Calculated properties

According to PBEsol, GaLi (space group Fd-3m) has a wavenumber of the lowest-lying optical phonon at the Brillouin zone centre (negative if imaginary) of 175.4 cm⁻¹.
At the PBE level, SnSiO4 (space group Cmmm) (-1% uniaxial strain along [001]) shows a wavenumber of the lowest-lying optical phonon at the Brillouin zone centre (negative if imaginary) of 138.6 cm⁻¹ and an average ε∞ of 4.125.
According to MACE-MPA-0 (machine-learned potential), TiCuPt (space group F-43m) has a wavenumber of the lowest-lying optical phonon at the Brillouin zone centre (negative if imaginary) of 107.7 cm⁻¹.
According to PBEsol, ordered Ba0.5Sr0.5F2 (space group R-3m) has a wavenumber of the lowest-lying optical phonon at the Brillouin zone centre (negative if imaginary) of 78.70 cm⁻¹, an average ε∞ of 2.357, a long-wavelength index of refraction (isotropic average) of 1.535 and a double refraction (ne − no) of 0.000.
At the PET-OMat-S (machine-learned potential) level, AgCoFeCr (space group F-43m) shows a wavenumber of the lowest-lying optical phonon at the Brillouin zone centre (negative if imaginary) of 131.4 cm⁻¹.
According to MACE-MPA-0 (machine-learned potential), Al2AsSb (space group P-4m2) (+2% biaxial strain in the (001) plane, other dimensions held) has a wavenumber of the lowest-lying optical phonon at the Brillouin zone centre (negative if imaginary) of 83.75 cm⁻¹.
At the vdW-DF2 level, SnPI (space group P3m1) shows a wavenumber of the lowest-lying optical phonon at the Brillouin zone centre (negative if imaginary) of 13.14 cm⁻¹.
According to PBE, wurtzite CuCl (space group P63mc) has a wavenumber of the lowest-lying optical phonon at the Brillouin zone centre (negative if imaginary) of 35.86 cm⁻¹.